We ran r²SCAN+rVV10 on a ZnGa₂Te₄(001)/AgGaSe₂(101) junction and found that its work of separation is 0.728 J/m², its shortest distance across is 2.49 Å and its interface dipole is 0.0848 eV.
When a GaP(110)/hexagonal BN(0001) junction is calculated with r²SCAN+rVV10, the work of separation is 0.257 J/m², the shortest distance across is 3.43 Å and the interface dipole is 0.196 eV.
We ran r²SCAN+rVV10 on a Ni(111)/PtTe₂(0001) junction and found that its work of separation is 1.82 J/m², its shortest distance across is 2.58 Å and its contact potential is 0.715 eV.
When a BaAg₅(10-10)/Ti₂O₃(11-20) junction, coincidence cell 2 is calculated with r²SCAN+rVV10, the work of separation is 1.22 J/m², the shortest distance across is 2.62 Å and the contact potential is -1.03 eV.
When an Al(110)/cubic ZnS(110) junction is calculated with r²SCAN+rVV10 (remark: this method failed a lab check: work of separation), the work of separation is 0.652 J/m².
We ran r²SCAN+rVV10 on a ZnSe(100)/ZnGa₂Se₄(100) junction and found that its work of separation is 1.65 J/m², its shortest distance across is 2.36 Å and its interface dipole is 0.571 eV.
We ran r²SCAN+rVV10 on a TiAl₃(001)/Pd₄Se(110) junction, coincidence cell 3 and found that its work of separation is 4.62 J/m², its shortest distance across is 2.41 Å and its contact potential is -0.481 eV.
When an Ag(111)/SrGeTeO₆(0001) junction is calculated with r²SCAN+rVV10 (remark: this method failed a lab check: work of separation), the work of separation is 0.400 J/m².
We ran r²SCAN+rVV10 on a Fe₃Si(111)/Lu₂SiO₅(10-1) junction (remark: this method failed a lab check: work of separation) and found that its work of separation is 1.44 J/m².
When a ZnGa₂O₄(100)/Si(100) junction is calculated with r²SCAN+rVV10, the work of separation is 2.39 J/m², the shortest distance across is 1.66 Å and the interface dipole is 1.09 eV.
We ran r²SCAN+rVV10 on Pm-3n Mo3Ga(111) on P-3m1 BaMg2As2(0001) (remark: this method failed a lab check: work of separation) and found that its work of separation is 2.19 J/m².
We ran r²SCAN+rVV10 on a Ni₂Ge(101)/Cu₂GeTe₃(010) junction and found that its work of separation is 1.25 J/m², its shortest distance across is 2.33 Å and its contact potential is 0.288 eV.